{"compound": "MgZn3S2Se2", "space_group": "R3m, no. 160", "system": "Mg_Zn⁰ center (next to 4 S), simulation box of 32 atoms", "method": "HSE06", "computed max. energy gap near E_F [eV]": 2.747, "computed HOMO-LUMO gap [eV]": 2.747}